At the SCAN+rVV10 level, a neutral Hg-on-Zn antisite defect (Hg_Zn) (site 4 of 5) in Hg3S4Se4Zn5 (Pm) (32-atom cell, μi = μi(pure element)) (remark: doubtful: it includes the strain energy of another functional's geometry) shows a formation energy E_f of 1.3 eV.
At the HSE06 level, the (100) surface of Ir4Ni (I4/m) (t_film = 11.9 Å) shows an electronic DOS in a window of about ±0.2 eV centered on the Fermi energy of 0.811 states/eV per atom.
According to rev-vdW-DF2, PdPtS2Se2 (C2/m) has a mixing enthalpy with respect to C2/m PtPdS4 and C2/m PtPdSe4 of -0.904 meV atom⁻¹.
According to r2SCAN, the (110) surface of HfMoPdTi (P4mm) (t_film = 9.1 Å) has a workfunction of 4.3 eV.
At the HSE06 level, the (11-20) surface of CN3Nb3W (P3m1) (t_film = 4.4 Å) shows a workfunction of 4.0 eV.
According to r2SCAN, the (110) surface of GaPdY2 (P4/mmm) (t_film = 9.9 Å) has a computed bandgap energy of 0.0 eV.
According to N12, B2La3N4 (Immm) has an electronic DOS in a window of about ±0.2 eV centered on the Fermi energy of 0.157 states/eV per atom.
At the r2SCAN level, Sc3InN4 (I4/mmm) shows a computed bandgap energy of 1.0 eV.